We ran r2SCAN ΔSCF on r2SCAN+rVV10 geometries on a Hf atom (in HfI3; bonded to 3 I, and to 3 O of the surface) of the adsorbed product of the step O-H* + HfI4 → O-HfI3* + HI on hydroxylated monoclinic HfO2(-111), with 2.3 terminal OH and 2.3 bridging OH per nm² (coverage 0.76 per nm²) (remark: its lab check passed, but had no case like this; its calibration, in a metal, may not carry over; the product may have lower forms; less sure for a transition metal in a compound) and found that its Hf 4f7/2 core ionization energy (relative to the vacuum level of the surface with no adsorbate, calibrated using one experimental peak) is 21.66 eV.

We ran DD-PBE0 on HSE06 geometries on the F-As pair (F_i–As_Si) in Si (charge +1, spin 1/2, about Cs symmetry, nucleus: Si with 4 Si at 2.34 to 2.36 Å, 5.51 Å from the atom with the most spin, mean of 2 alike) (remark: this charge is never the stable one; probably depends on the cell's size) and found that its spin-up minus spin-down electron count in the atom's Voronoi cell is 0.012 electrons.

When the gas-phase reaction HfCl4 + Si(NH2)(OSiH3)3 → Hf(NH2)Cl3 + SiCl(OSiH3)3 (second reactant: a molecular model of an amino group on oxide; surface modeled: silicon oxynitride) is calculated with r2SCAN-D4//ωB97X-D3(BJ) (remark: not checked against measurements; the pair has a much lower bound form, so the molecule may stay on the site instead), the enthalpy change from reactants to products at 298 K is 46.8 kJ/mol.

When Cu on Al's site paired with one Al vacancy in CuAl2 (I4/mcm) is calculated with PBEsol + transition-state theory with r2SCAN vibrations (remark: the same calculation in r2SCAN missed its lab check on diffusion in compounds; a lower path may exist), the log₁₀(Dd / cm² s⁻¹) of the defect itself at 300 °C, perpendicular to the c axis is -8.9.

When an ordered monolayer of the carboxylic acid C12H24O3 (R-COOH → RCOO* + ½ H2, R = 11-hydroxyundecyl) on pristine W(110) (4.72 molecules per nm², 1 per cell) is calculated with rev-vdW-DF2 (remark: this kind of calculation missed its lab check), the d_SAM (top uncoated-surface atom to top adsorbate atom, excl. H) is 15.3 Å.

When an O atom (bonded to 2 Ga and 1 Zn; 2.75 Å from the defect) at an O vacancy holding two H (charge 0; as two H on metals; the missing O was bonded to 2 Ga and 2 Zn; nearest metals Zn at 1.8 Å, Ga at 2.0 Å, Ga at 2.1 Å, Zn at 2.3 Å and Ga at 3.3 Å) in amorphous Ga-Zn-O with Ga:Zn = 5:1 is calculated with HSE06 on r2SCAN geometries (remark: such values missed their lab check; a learned potential made the glass), the ¹⁷O QCC (C_Q) is 6.07 MHz.

When an O vacancy holding one H in amorphous In-Ga-Zn oxide (In:Ga:Zn = 3:1:2) (17 sampled sites that can trap electrons, Fermi level at the conduction band minimum) is calculated with r2SCAN (remark: a learned potential made the glass; not checked against measurements), the proportion of sites with a stable charge of +1 is 100 %.

We ran r2SCAN on Ga substituting for P in InP (net spin 1 μB at charge -1 and 0 μB at charge -2) (remark: from an extrapolated curve; such barriers missed their lab check, and real ones can be far lower) and found that its hole capture barrier Eb (classical, CCD, initial charge state q = -2) is 0.65 eV.